Simulation summary

| crystal | symmetry | case | theory | VBM depth below vacuum [eV] | lab value |
|---|---|---|---|---|---|
| bismuth oxyselenide | C2/c, No. 15 | (100) slab, 8.3-Å-thick slab | GGA-PBEsol | 4.47 | Bi2O2Se (I4/mmm): ionisation energy 5.1 eV (n-type, valence band level) |
| Al₂Te₅ | C2/m, No. 12 | 2D sheet, 2L | HSE06+D3 | 5.23 | - |
| BeHgS₂ | I4̄2d, No. 122 | (110) slab, 3.8-Å-thick slab | PBEsol+D3(BJ) | 6.43 | - |
| Cd₃S₂Te | P6₃mc, No. 186 | (101̄0) slab, 3.7-Å-thick slab | r²SCAN | 5.33 | - |